Ag12In3Sn (space group P4/mmm) by HSEsol => density of states within about 0.4 eV of the Fermi level 0.249 states/eV per atom
MnIn2Al6 (space group P-62c) by LDA => density of states within about 0.4 eV of the Fermi level 0.506 states/eV per atom, spin polarisation near the Fermi level -6.87 %, largest spin moment on one atom 2.589 μB
SmFeSn (space group P4/nmm) by PBEsol => net moment 2.79 μB/atom
Ta10Nb3 (space group P-1), at 6 GPa by r2SCAN => density of states within about 0.4 eV of the Fermi level 1.243 states/eV per atom
V8CrTa (space group C2/m) by r2SCAN => density of states within about 0.2 eV of the Fermi level 1.425 states/eV per atom
AuCuZn2 (space group Pmmn), -2.4% biaxial strain in the (001) plane, other dimensions held by r2SCAN => density of states within about 0.2 eV of the Fermi level 0.271 states/eV per atom
Ba3Ag3AuIn2 (space group Cm) by r2SCAN => volume 30.3 Å³/atom
InGaP2 (space group P3m1), +1.5% (0001) biaxial strain by r2SCAN => strain normal to the (0001) plane -0.624 %
Re3Se4Te2 (space group P3m1), at 3 GPa by HSE06+D3(BJ) => density of states within about 0.2 eV of the Fermi level 0.420 states/eV per atom
TiMnSb (space group P4/nmm), +2.25% shear deformation between [001] and [100] by PBEsol+DMFT => largest lasting moment of a d shell in the paramagnet 0.302 μB, largest instantaneous moment of a d shell 1.964 μB, mass enhancement of the quasiparticles 1.369
PbTe (space group P63/mmc), [0001] axis strained by +2%, remaining dimensions unchanged by SCAN => energy relative to the unstrained cell 2.907 meV/atom, uniaxial stress, positive in tension 1.472 GPa
RhCo5 (space group P-62m) by WC => density of states within about 0.2 eV of the Fermi level 0.992 states/eV per atom, spin polarisation near the Fermi level -40.82 %, largest spin moment on one atom 1.770 μB
Co2Si (space group P-62m) by LDA => density of states within about 0.2 eV of the Fermi level 1.413 states/eV per atom, spin polarisation near the Fermi level -44.99 %, largest spin moment on one atom 0.657 μB
Mo5Ga2C3 (space group R-3m) by PBEsol => density of states within about 0.2 eV of the Fermi level 0.625 states/eV per atom
Fe5Co2Ni (space group Cmm2), ε_[100] = +2%, uniaxial by SOGGA => calculated band gap 0.00 eV
Sr3Cd2SnGe (space group Imm2) by r2SCAN => lattice constant a 4.669 Å, lattice constant b 4.853 Å, lattice constant c 19.85 Å, density 5.014 g/cm³, mean distance to the nearest neighbour 3.036 Å